- In2GaP2As (Imm2), (100) surface, 4.2 Å film: LDA (remark: doubtful: it includes the strain energy of another functional's geometry) surface energy 0.66 J m-2
- (110)-oriented alpha-copper indium diselenide surface, 8.3 Å film: GGA-PBEsol (remark: doubtful: it includes the strain energy of another functional's geometry) surface energy 0.40 J m-2